DFT results

| formula | method | remark | adsorption energy from the free atom (negative if bound) [eV] |
|---|---|---|---|
| a single Mg adatom on Mo(110) | PBEsol | the same calculation in r2SCAN+rVV10 missed its lab check on metal adatoms | -2.198 |